Computed values

[DFT (r2SCAN)] Co4Ni3Pt3 (Cmmm): formation energy = -0.12 eV per atom